Q: What does HSE06 give for Si substituting for N in In6NP5 [P3m1] (1 in 4) (remark: doubtful)?
A: The net spin magnetisation per cell is 1 μ_B.

Task: estimate the HISS result for a neutral Ge vacancy (site 5 of 7) in Ge7Si3C4 [Cm] (42-atom cell).
Answer: electronic DOS in a window of about ±0.4 eV centered on the Fermi energy 0.103 states/eV per atom

Task: estimate the HISS result for an Al3 Au2 Cu1 Hf3(10-10) slab [P-62m] (slab thickness = 11.6 Å).
Answer: computed band-gap energy 0.0 eV

Task: estimate the r²SCAN result for Ca2 O8 Se1 W1 [P2/c].
Answer: average volume per atom 13 Å^3/atom

Q: What does PBEsol give for a Zr_Ag^0 center in Ag1 Zn2 Zr1 [P4/mmm] (32-site supercell, all Δμ = 0 relative to the elemental phases)?
A: The formation energy is 0.2 eV.

Q: What does r2SCAN+rVV10+SOC give for ordered ZnTe0.25Se0.75 [I4mm]?
A: The formation energy from the elements is -0.6 eV atom⁻¹.

Q: What does HISS+SOC give for the (010) surface of Na2HOBr [P21/m] (3.7 Å film)?
A: The computed band-gap energy is 5.7 eV.

Task: estimate the rev-vdW-DF2 result for a V_Al^0 center in Al2 S1 Se2 [I4_1md] (30-site supercell, all Δμ = 0 relative to the elemental phases) (remark: doubtful: it includes the strain energy of another functional's geometry).
Answer: formation energy 3.6 eV

Q: What does DD-r2SCANH give for a Hg_Tl center in In1 Na2 S4 Tl1 [P2/m] (on 1 of 4 sublattice sites) (remark: doubtful)?
A: The computed maximum bandgap in the neighbourhood of the Fermi energy is 0.744 eV.

Task: estimate the r²SCAN result for Zn2Si2As3Sb [C2].
Answer: lattice constant a 12.49 angstrom, unit-cell edge length b 5.717 angstrom and length of lattice vector c 5.743 angstrom

Task: estimate the PBEsol result for a Fe1 La1 Sn3(100) slab [I4mm] (slab thickness = 7.0 Å).
Answer: magnetic moment per atom 0.4 μB per atom

Task: estimate the HSE12 result for Cu2ZnGeSe4 (CZGeSe) [Fmm2].
Answer: 50th-percentile optical transition energy 5.271 eV

Q: What does HSE12s give for an Au1 Pt2 Zn6(010) slab [C2/m] (slab thickness = 5.7 Å) (remark: doubtful: it includes the strain energy of another functional's geometry)?
A: The specific surface energy is 1.2 J/m^2.

Q: What does r²SCAN give for an Au_In center (11-fold site) in In3 Pt2 [P-3m1] (on 1 of 18 sublattice sites) (remark: doubtful)?
A: The substitution energy E_sub is 0.7 eV.

Task: estimate the PBEsol result for an ordered Zr0.5Ti0.5Mn2(10-10) slab [P-3m1] (slab thickness = 4.1 Å) (remark: doubtful).
Answer: distance between the top and bottom atomic planes of the slab 3.257 angstrom

Task: estimate the r²SCAN result for Ag3 Au1 Ti3 [Cmcm] (remark: doubtful: the cells may be in different spin or electronic states, so their differences needn't come from the stated change).
Answer: spin polarisation in the vicinity of the Fermi level 12.55 %, maximum local spin moment 0.627 μ_B and enthalpy of mixing ΔH_mix from the I4/mmm end members Ti3Au4 and Ti3Ag4 -11.44 meV/atom

Task: estimate the HSE12s result for V6Cr4MoIn [Immm] (remark: doubtful: it includes the strain energy of another functional's geometry).
Answer: enthalpy of mixing ΔH_mix from the Immm end members V6Cr5In and V6Mo5In 23.15 meV/atom

Task: estimate the SG4 result for Pt3SeTe5 [P31m].
Answer: computed band-gap energy 0.0 eV

Q: What does PBEsol give for a Bi_Si center in monoclinic lanthanum monosilicate (on 1 of 4 sublattice sites)?
A: The substitution energy E_sub is 8.0 eV.

Q: What does HSE06+D3(BJ) give for Pt3 Se5 Te1 [R3]?
A: The computed band-gap energy is 0.0 eV.

Q: What does BEEF-vdW give for a H_i^0 center in Hf3 Nb1 V8 [Cm] (calculated in a cell of 36 atoms) (remark: doubtful: the cells may differ in a second way, such as a distortion that only some of them made, so their differences needn't come from the stated change)?
A: The electronic DOS in a window of about ±0.4 eV centered on the Fermi energy is 1.545 states/eV per atom.

Q: What does HSE06 give for Al2 As3 Ga1 [Cmc2_1]?
A: The average volume per atom is 23 Å^3/atom.

Task: estimate the PBEsol result for a N2 Ti1 V2 W1(100) slab [Imm2] (slab thickness = 7.9 Å).
Answer: electronic DOS in a window of about ±0.2 eV centered on the Fermi energy 0.926 states/eV per atom

Task: estimate the TPSS result for a Cl4 K1 Tl1(001) slab [I4_1/a] (slab thickness = 11.3 Å).
Answer: CBM depth below vacuum 4.9 eV